According to r2SCAN meta-GGA, a (001)-oriented ordered Ba0.875Sr0.125Zn2O3 surface [No. 69] has a surface energy of 0.99 J/m2. According to r2SCAN+rVV10, a (001)-oriented CuAu-ordered copper indium sulfide surface [No. 115] has a surface energy of 0.48 J/m2. According to r2SCAN meta-GGA, a (111)-oriented ordered W0.75Mo0.25 surface [No. 225] has a surface energy of 3.63 J/m2. At the r2SCAN meta-GGA level, the (010) surface of YMg2Pt [Cmcm] shows a surface energy of 0.98 J/m2. According to r2SCAN meta-GGA, a (0001)-oriented alpha-magnesium bismuthide surface has a surface energy of 0.33 J/m2. At the r2SCAN meta-GGA level, a (01-11)-oriented PtAgBi2 surface [No. 164] shows a surface energy of 0.61 J/m2. At the r2SCAN meta-GGA level, a (201)-oriented Hf3As surface [No. 15] shows a surface energy of 1.98 J/m2. According to r2SCAN+rVV10, a (100)-oriented strontium disilicide surface [No. 62] has a surface energy of 0.74 J/m2. At the r2SCAN meta-GGA level, a (021)-oriented Ti2MoGe6 surface [No. 21] shows a surface energy of 1.37 J/m2. According to r2SCAN meta-GGA, a (130)-oriented RbPrZnSe3 surface [No. 63] has a surface energy of 0.32 J/m2. According to r2SCAN meta-GGA, a (116)-oriented chalcopyrite BeSnAs2 surface has a surface energy of 0.90 J/m2. According to r2SCAN meta-GGA, a (012)-oriented ordered TiGe0.75Si0.25 surface [No. 11] has a surface energy of 1.50 J/m2. According to r2SCAN meta-GGA, a (0001)-oriented Mn3Ir surface [No. 194] has a surface energy of 1.76 J/m2. According to r2SCAN meta-GGA, a (11-22)-oriented barium antimonate surface [No. 162] has a surface energy of 0.95 J/m2. According to r2SCAN meta-GGA, a (001)-oriented Mg2IrGa3 surface [No. 63] has a surface energy of 0.83 J/m2. According to r2SCAN meta-GGA, a (112)-oriented barium zirconate surface [No. 140] has a surface energy of 1.32 J/m2. According to r2SCAN meta-GGA, the (110) surface of Mg3ZnTe4 [Pmn21] has a surface energy of 0.32 J/m2. According to r2SCAN+rVV10, a (100)-oriented N2SeS2O2 surface [No. 15] has a surface energy of 0.13 J/m2. At the r2SCAN meta-GGA level, the (110) surface of Ba8ZrTi7O24 [I4mm] shows a surface energy of 1.35 J/m2. According to GGA-PBEsol, a (105)-oriented Sc3As2Se surface [No. 71] has a surface energy of 0.89 J/m2. At the r2SCAN+rVV10 level, the (01-12) surface of trechmannite (AgAsS2) shows a surface energy of 0.39 J/m2. According to RPBE, the (10-10) surface of PrNi4B [P6/mmm] (no spin) has a surface energy of 1.58 J/m2. At the r2SCAN+rVV10 level, a (511)-oriented In3AsTe3 surface [No. 8] shows a surface energy of 0.51 J/m2. At the r2SCAN meta-GGA level, a (0001)-oriented Sc2Cu17 surface [No. 166] shows a surface energy of 1.54 J/m2. According to r2SCAN meta-GGA, a (210)-oriented V6IrSi surface [No. 210] has a surface energy of 2.97 J/m2. According to r2SCAN meta-GGA, a (100)-oriented La2MgNi2 surface [No. 127] (no spin) (remark: perhaps lowered by a distortion) has a surface energy of 0.97 J/m2. According to r2SCAN meta-GGA, the (102) surface of CdGa2GeN4 [I-42m] has a surface energy of 1.76 J/m2. According to GGA-PBEsol, a (123)-oriented Y3Ag3Ga8 surface [No. 71] has a surface energy of 1.12 J/m2. According to r2SCAN meta-GGA, the (113) surface of MnNi7 [P4/mmm] has a surface energy of 2.34 J/m2. At the r2SCAN+rVV10 level, a (110)-oriented Ba3Te4O11 surface [No. 2] shows a surface energy of 0.55 J/m2. At the r2SCAN meta-GGA level, a (110)-oriented La5Si3 surface [No. 12] shows a surface energy of 0.92 J/m2. At the r2SCAN meta-GGA level, the (100) surface of FeB-type YPt [Pnma] shows a surface energy of 1.44 J/m2.